Computed values

Crystal	Space group	System	Method	Remark	Result
Bi₄Pd₅Mg₄	No. 160	neutral Mg vacancy (11-fold site), 52-atom cell	r2SCAN	-	mean outward shift of the defect site's first shell of neighbours -0.013 Å; largest shift of a host atom 0.138 Å
In₆P₂As₃Sb	No. 5	neutral As vacancy (site 2 of 3), 36-atom cell	r2SCAN	-	mean outward shift of the defect site's first shell of neighbours -0.133 Å; largest shift of a host atom 0.921 Å
ScVCr2O6	R3	neutral Sc-on-Cr antisite (site 2 of 2), 40-atom cell	HSE06	-	mean outward shift of the defect site's first shell of neighbours 0.065 Å; largest shift of a host atom 0.098 Å
GaBa	No. 194	neutral Ga-on-Ba antisite, 24-atom cell	r2SCAN	-	mean outward shift of the defect site's first shell of neighbours 0.033 Å; largest shift of a host atom 1.494 Å
BiBa₄Se₂	No. 141	neutral Bi vacancy, 28-atom cell	r2SCAN	-	mean outward shift of the defect site's first shell of neighbours 0.012 Å; largest shift of a host atom 0.092 Å
W₂S₂SeTe	No. 156	neutral S vacancy (site 3 of 4), 36-atom cell	r²SCAN+rVV10	-	mean outward shift of the defect site's first shell of neighbours -0.002 Å; largest shift of a host atom 0.079 Å
YSc2Al	P4/mmm	neutral Al-on-Y antisite, 32-atom cell	r2SCAN	-	mean outward shift of the defect site's first shell of neighbours -0.118 Å; largest shift of a host atom 0.184 Å
TaVN	P3m1	neutral V vacancy, 27-atom cell	r2SCAN	-	mean outward shift of the defect site's first shell of neighbours 0.095 Å; largest shift of a host atom 0.098 Å
Sc₃MgO	No. 221	neutral Mg-on-Sc antisite, 40-atom cell	r2SCAN	-	mean outward shift of the defect site's first shell of neighbours 0.037 Å; largest shift of a host atom 0.037 Å
Sc2PbHfO6	R3	neutral O vacancy (site 2 of 2), 40-atom cell	HSE06	-	mean outward shift of the defect site's first shell of neighbours 0.114 Å; largest shift of a host atom 0.379 Å
Al₂Ti₅C₂N	No. 166	neutral Al vacancy, 40-atom cell	r2SCAN	-	mean outward shift of the defect site's first shell of neighbours -0.004 Å; largest shift of a host atom 0.048 Å
Mo4SSe6Te	Pm	neutral Mo vacancy (site 3 of 4), 24-atom cell	r²SCAN+D3(BJ)	doubtful: the cell, or its vacuum, may be too small for this result	mean outward shift of the defect site's first shell of neighbours -0.037 Å; largest shift of a host atom 0.398 Å
GaInSc₂N₄	No. 160	neutral N vacancy (next to 6 Sc), 32-atom cell	r2SCAN	-	mean outward shift of the defect site's first shell of neighbours 0.061 Å; largest shift of a host atom 0.062 Å
N2H3I3	P21/m	neutral I vacancy (site 2 of 3), 32-atom cell	HSE06+D3	-	mean outward shift of the defect site's first shell of neighbours 0.365 Å; largest shift of a host atom 0.403 Å
Cd₆S₂SeTe₃	No. 156	neutral Te-on-S antisite (site 2 of 2), 36-atom cell	HSE06	-	mean outward shift of the defect site's first shell of neighbours 0.217 Å; largest shift of a host atom 0.252 Å
Pd₂BaPAs	No. 139	neutral As vacancy, 30-atom cell	r2SCAN	-	mean outward shift of the defect site's first shell of neighbours 0.007 Å; largest shift of a host atom 0.541 Å
HfTi2SiO8	P2/m	neutral Si-on-Ti antisite, 48-atom cell	r2SCAN	-	mean outward shift of the defect site's first shell of neighbours -0.136 Å; largest shift of a host atom 0.158 Å
InPdPtZr	No. 216	neutral Zr-on-Pt antisite, 32-atom cell	r2SCAN	-	mean outward shift of the defect site's first shell of neighbours 0.128 Å; largest shift of a host atom 0.363 Å
Y₃LaCa₃Te₈	No. 166	neutral Ca vacancy, 30-atom cell	r2SCAN	-	mean outward shift of the defect site's first shell of neighbours 0.013 Å; largest shift of a host atom 0.056 Å
HfTiZn2	P4/mmm	neutral Ti-on-Zn antisite, 32-atom cell	r2SCAN	-	mean outward shift of the defect site's first shell of neighbours -0.007 Å; largest shift of a host atom 0.077 Å
GeSi₈C₃	No. 25	neutral Si-on-C antisite (next to 1 C), 24-atom cell	r2SCAN	doubtful: the result may have an error that comes from the set-up or the analysis	mean outward shift of the defect site's first shell of neighbours 0.261 Å
AlIrLa	No. 62	neutral Al-on-La antisite, 24-atom cell	r2SCAN	-	mean outward shift of the defect site's first shell of neighbours -0.091 Å; largest shift of a host atom 0.249 Å
Y3PBi2	P-3m1	neutral P vacancy, 24-atom cell	r2SCAN	-	mean outward shift of the defect site's first shell of neighbours 0.088 Å; largest shift of a host atom 0.091 Å
ZrTi3Pt4Si4	Pm	neutral Zr-on-Pt antisite (site 2 of 4), 24-atom cell	r2SCAN	-	mean outward shift of the defect site's first shell of neighbours 0.036 Å; largest shift of a host atom 0.154 Å